DFT results

Crystal & Space group & System & Method & Volume [Å³/atom] \\
\hline
MnFePd$_2$ & I$\bar{4}$m2 & - & r²SCAN+rVV10 & 14 \\
In$_3$GaSe$_4$ & P3m1 & +2% uniaxial strain along [11-20] & PET-OMat-S+D3(BJ) (machine-learned potential) & 28 \\